Simulation summary

NiAs-type nickel bismuthide (P6<sub>3</sub>/mmc)
functional: GGA-PBEsol
density of states within about 0.2 eV of the Fermi energy: 0.627 states/eV per atom
mean Fermi velocity ⟨v<sub>F</sub>⟩: 6.264 10⁵ m/s